Within HSE06 on r²SCAN geometries, an O atom (bonded to 3 Ga; 2.24 Å from the defect) at an O vacancy (charge +2; the missing O was bonded to 4 Ga; nearest metals Ga at 2.1 Å, Ga at 2.2 Å, Ga at 2.3 Å, Ga at 2.4 Å and Ga at 3.3 Å) in amorphous Ga2O3 (a-Ga2O3) (remark: such values missed their lab check; a learned potential made the glass; the sign means little, as η is near 1) is found to have a ¹⁷O quadrupole coupling constant (C_Q) of 5.36 MHz.
Within LAK ΔSCF on r²SCAN geometries, a metal with a share of the trapped electrons at interstitial H (charge -1; with two electrons trapped on metals) in amorphous In-Ga-Zn-O (In:Ga:Zn = 4:2:3) (remark: not checked against measurements; a learned potential made the glass; some sites include a lasting rearrangement of the glass; most sites are probably less stable than at charge +1) is found to have a 1σ spread of the Ga 2p core-level binding-energy shift over 4 sites where that atom is Ga of 0.23 eV.
Within DD-r²SCAN, a Si vacancy defect in 4H-SiC (at the k site of the Si sublattice, magnetization 3 μB (charge state -1) and 2 μB (charge state -2), metastable geometry in charge state -1) (remark: such values missed their lab check) is found to have a classical (Franck-Condon) emission energy for radiative electron capture at charge -1 of 0.59 eV, an E_abs for electron photoemission to the conduction band from q = -2 (vertical) of 1.30 eV, an Eem for hole capture at q = -2 (vertical, if radiative) of 2.20 eV and a vertical optical transition energy for hole ionization at q = -1 of 2.91 eV.
the aqueous cleavage of the Si-O bond of SiF3-OSi(CH3)3 (a cluster model of a silylated oxide or low-k film) by acid hydrolysis with H3O⁺ (3 additional explicit water molecules, 1 M etchant, associative mechanism) was studied in r²SCAN-D4/SMD//B3LYP-D4 (remark: this method missed its lab check), where its Gibbs energy of activation at 25 °C taken as the largest increase from the reactants or any preceding minimum equals 70.5 kJ/mol and its decadic logarithm of the Eyring–Polanyi rate per bond in s⁻¹ at 25 °C with etchant at 1 mol dm⁻³ equals 0.4.
wurtzite AlN with Sc on 41.7% of the cation sites ((0001) film at +1% biaxial strain, one quasi-random Al28Sc20N48 cell, uniform polarization reversal through the layered hexagonal structure) was studied in r²SCAN+rVV10, where its volume per cation site (TS) equals 21.48 Å^3, its c/a (TS) equals 1.330 and its theoretical bandgap energy (at the transition state) equals 1.54 eV.
Within HSE06, wurtzite Al0.67Sc0.33N with charge-compensating vacancies on 2.08% of cation sites and 2.08% of N sites (zero stress, one Al31Sc16N47 special quasirandom structure (SQS)) is found to have a clamped static relative permittivity perpendicular to the c axis of 9.32 and a static dielectric constant along c at fixed strain of 13.77.
Within PBEsol molecular dynamics, one impact of a neutral 50 eV Ar atom on clean (111)-oriented copper surface (incident along the normal, on a line that passes 0.71 Å from Cu at the top and 1.90 Å from Cu at the top, slab at 0 K) (remark: not checked against measurements; one trajectory, not a mean) is found to have an Ar kinetic energy after reflection of 4.12 eV and a kinetic energy of reflected argon normalised to its impact energy (E/E0) of 8.2 %.
An N atom (in a molecule with no bond to the surface; bonded to H and 2 Si; accepting an H bond from O, donating an H bond to O) of intact adsorbed SiMe3(NHSiMe3) on amorphous SiO2 with 4.1 OH groups/nm² (adsorption density 0.69 nm⁻²) was studied in HSE06 ΔSCF on r²SCAN+rVV10 geometries (remark: not checked against measurements; one small patch, and a learned potential made the glass; the surface is metastable, as it has a lower form), where its core-level N 1s binding-energy shift (relative to N bonded to H and 2 Si in gaseous SiMe3(NHSiMe3)) equals 0.15 eV.
Within RPBE//rev-vdW-DF2, the decomposition of adsorbed TiI to Ti and I adatoms over aluminum-terminated gamma-TiAl(110) (remark: this method puts whole depositions too far uphill) is found to have a surface reaction energy ΔE, each adsorbate in its own cell of 0.87 eV.
Within r²SCAN+rVV10, wurtzite GaN with Lu on 16.7% of the cation sites ((0001) film at +2% biaxial strain, one quasi-random Ga40Lu8N48 cell, single domain) (remark: not checked against measurements) is found to have a stiffness coefficient C11 of 278 GPa, a stiffness coefficient C12 of 115 GPa, a stiffness coefficient C13 of 107 GPa, a stiffness coefficient C33 of 261 GPa and a stiffness coefficient C44 of 88 GPa.
Within optB88-vdW//rev-vdW-DF2, the reaction Rh(EtCp)* → Rh(cyclo[C(CHCH3)CHCHCHCH])* + H* on Rh(111) (remark: the same calculation in rev-vdW-DF2 missed its lab check) is found to have an activation energy from the adsorbed reactant of 0.92 eV.
Within HSE06, V_O defect in amorphous In-Ga-Zn oxide, In/Ga/Zn = 10/1/1 (remark: a learned potential made the glass; probably too shallow; leaves out levels buried in the valence band; some of its traps are shallow in r2SCAN, and may ionise in a larger cell) is found to have a standard deviation over sites of the occupied Kohn-Sham defect level, charge 0 of 0.44 eV.